[DFT (LDA)] O1 S1 Se6 Si4 (Cm, No. 8) (remark: doubtful: it includes the strain energy of another functional's geometry): mixing enthalpy with respect to C2/m Si2SSe3 and C2/m Si2OSe3 = -3.105 meV atom⁻¹